[r2SCAN+rVV10] Br2CaNa2Te [No. 139]: net magnetization = 0.00 μB per atom
[r2SCAN+rVV10] BrCsF4 [No. 71]: volumetric mass density = 4.26 g/cc, decomposition energy (negative if stable) = -74 meV atom⁻¹, E_coh = 2.77 eV per atom
[r2SCAN+rVV10] CuF2O2Ta [No. 63]: net magnetization = 0.00 μB per atom
[DFT (PBE)] BaPdSn [No. 198]: volumetric mass density = 6.44 g/cc, decomposition energy (negative if stable) = -66 meV atom⁻¹, E_coh = 3.67 eV per atom, Fermi-level density of states = 0.24 per eV per atom